First-principles data

| compound | system | functional | remark | TS energy relative to separated reactants [eV] | activation barrier relative to the adsorbed state [eV] |
|---|---|---|---|---|---|
| amorphous SiO2 with 4.1 OH per nm² | reaction O-H* + Hf(NMe2)4 → O-Hf(NMe2)3* + HNMe2 (Hf(NMe2)4 = tetrakis(dimethylamido)hafnium) at a full inhibitor layer of butyl(dimethylamino)dimethylsilane (bound by SiMe2(nBu)(NMe2) + H* → SiC6H15* + C2H7N; 2.1 per nm²), 1.45 nm² cell | HSE06-D3(BJ)//r²SCAN+rVV10 | not checked against measurements; from a constrained structure, not a true saddle; one patch of a glass that a learned potential made; the slab has a lower form; the true top may be higher | 0.22 | 1.13 |